Crystal; Case; Functional; Remark; Result
model SiOCH: methylated a-SiO₂, 2.8 Si-CH₃ nm⁻², 1.4 OH nm⁻²; "reaction O-[C5H10F3Si]* + Ru(EtCp)2 → O-Ru(EtCp)* + [C5H10F3Si]EtCp (Ru(EtCp)2 = bis(ethylcyclopentadienyl)ruthenium) at a full inhibitor layer of (dimethylamino)dimethyl(3,3,3-trifluoropropyl)silane (bound by SiMe2(C2H4CF3)(NMe2) + H* → SiC5H10F3* + C2H7N; 0.7 per nm²), 1.45 nm² of surface per supercell"; optB88-vdW//r2SCAN+rVV10; "not checked against measurements; a higher saddle may lie on the way; from a constrained structure, not a true saddle; one patch of a glass that a learned potential made; the slab may have a lower form"; "saddle-point energy relative to the isolated reactants 2.52 eV; activation energy from the adsorbed state 3.53 eV"
low-density a-InGaZnO₄ (ρ = 5.53 g/cm³); O atom (bonded to 2 Ga and 1 Zn at 1.81 to 2.01 Å), quenched, defect-free, sample ID 6; LAK on r2SCAN geometries; "such values missed their lab check; a learned potential made the glass"; NQCC C_Q for ¹⁷O 4.48 MHz
free-standing (001) slab of antipolar orthorhombic (Pbca) HfO₂ with 6 cation layers; 10.0 × 5.2 × 5.0 Å cell setting, bare surfaces, lateral lattice parameters relaxed, areas from the unrelaxed slab; LDA on r2SCAN+rVV10 geometries; not checked against measurements; "surface formation energy (mean of both faces) 2.0 J m⁻²; energy above the bulk monoclinic (P21/c) polymorph 571.4 meV per cation; energy of the parent bulk crystal relative to the bulk monoclinic (P21/c) phase 28.9 meV per cation; absolute value of the vacuum-level discontinuity across the film 0.00 eV"
Si; F–C defect pair (Fᵢ–C_Si), charge +1, C1 but nearly Cs symmetry, local vibrational mode: the 2nd highest of 4; DFT (r2SCAN); -; "wave number within the harmonic approximation 618 cm-1; harmonic vibrational frequency (64-site supercell, single k-point) 617 cm-1; ω_harm (¹²C → ¹³C at the defect's C) 601 cm-1; harmonic frequency with one ²⁸Si atom 2.00 Å from the defect's C replaced by ³⁰Si 616 cm-1"